[SevenNet-l3i5 (machine-learned potential)] NiW5 in Cmmm, no. 65: K_0 = 268 GPa
[GW (G₀W₀@r2SCAN)] Cl4GaHg in P-1, no. 2: calculated lowest direct bandgap = 5.371 eV
[DFT (r2SCAN)] Cd2La3O8Y in Amm2, no. 38: volume = 15.6 Å3/atom
[DFT (r2SCAN)] In5Ga3As8 in C2/m: volume = 21.4 Å3/atom